Simulation summary

Au4O5Te (211) surface (space group I-4m2, #119); r²SCAN; surface energy γ 0.4 J m-2